Calculated properties

[the learned potential PET-MAD (on structures that it relaxed and DFT didn't)] Mg4B6O13 in I-43m, ion: Mg, by: vacancy: migration barrier for Mg by vacancies, by a learned potential = 1.87 eV, migration barrier for Mg by vacancies in all three directions, by a learned potential = 1.87 eV
[the learned potential PET-MAD (on structures that it relaxed and DFT didn't)] pyrite-type MgO2, ion: Mg, by: vacancy: migration barrier for Mg by vacancies, by a learned potential = 1.75 eV, migration barrier for Mg by vacancies in all three directions, by a learned potential = 1.75 eV